Simulation summary

formula  symmetry  system  theory  result
cubic Li₃Sb  -  -  DFT (PBE)  bulk modulus 33 GPa
Al3As2Sb  Imm2  +2% biaxial strain in the (001) plane  DFT (PBE)  strain energy Es 6.121 meV atom⁻¹; mean in-plane stress σ∥ (positive = tensile) 1.843 GPa